First-principles data

m-ZrO₂(1̄11) fluorinated to 18.0 F per nm², ligand transfer F* + SiCl2(CH3)2 → Cl* + SiFCl(CH3)2, which hands Cl to a top Zr atom (originally bonded to 5 F and 3 O), 1.33 nm² cell | r²SCAN+rVV10 (remark: the product has a lower form; the starting site has a lower form; the surface is metastable, as it has a lower form) | d(Cl–Zr) of the new bond in the product 2.60 Å